Calculations on cleavage through a sheet of interstitial C in the (0001) plane of cobalt in P6_3/mmc (4.78 C atoms/nm² (1 per 4 primitive surface cells), charge-neutral supercell, cleaved between atomic layers 1.98 Å apart) with DFT (PBEsol) yield a max. atomic magnetic moment (rigid opening displacement δ = 0.25 Å) of 1.77 μB, a max. atomic magnetic moment (rigid opening displacement δ = 0.45 Å) of 1.79 μB, a max. atomic magnetic moment (rigid opening displacement δ = 0.53 Å) of 1.80 μB, a max. atomic magnetic moment (rigid opening displacement δ = 0.65 Å) of 1.81 μB, a max. atomic magnetic moment (rigid opening displacement δ = 0.9 Å) of 1.82 μB and a max. atomic magnetic moment (rigid opening displacement δ = 1.4 Å) of 1.85 μB. Calculations on a free-standing 0.66 nm thick (100) film of CoSi in P213 (12 atomic layers, both faces Co/Si-terminated and cut 0.87 Å above the next Co/Si layer) with PBEsol on rescaled r2SCAN geometries (remark: functionals differ widely on its moments) yield a largest local magnetic moment on any atom of 0.23 μB, a lowest signed atom-resolved magnetic moment (positive along the largest moment) of 0.00 μB and a summed site magnetic moments Σm_i per 12-atom cell of 1.16 μB. With DFT (r2SCAN), we obtain for a free-standing 1.21 nm thick (110) film of metallic rhodium in Fm-3m (9 layers of atoms, upper face decorated with ordered chlorine adatoms at an areal density of 9.8 nm⁻²) (remark: magnetic here, unlike the bulk, perhaps spuriously; functionals differ widely on its moments) a largest local magnetic moment on any atom of 0.76 μB, a lowest signed atom-resolved magnetic moment (positive along the largest moment) of -0.06 μB and a summed site magnetic moments Σm_i per 10-atom cell of 1.11 μB. Calculations on a free-standing 1.35 nm thick (11-20) film of Ru in P63/mmc (10 atomic layers) with RPBE on rescaled r2SCAN geometries (remark: functionals differ widely on its moments) yield a largest local magnetic moment on any atom of 0.50 μB, a lowest signed atom-resolved magnetic moment (positive along the largest moment) of 0.00 μB and a summed site magnetic moments Σm_i per 20-atom cell of 2.04 μB. Calculations on a free-standing 1.05 nm thick (110) film of ruthenium aluminide in Pm-3m (5 layers of atoms, upper face decorated with ordered fluorine adatoms at an areal density of 7.9 nm⁻²) with RPBE on rescaled r2SCAN geometries (remark: functionals differ widely on its moments) yield a largest local magnetic moment on any atom of 0.00 μB. Calculations on a free-standing 1.33 nm diameter [0001] nanowire of WC in P-6m2 (38 atoms per repeat, as W19C19) with RPBE on rescaled r2SCAN geometries (remark: partly reconstructed from the ideal cut; functionals differ widely on its moments) yield a largest local magnetic moment on any atom of 0.00 μB.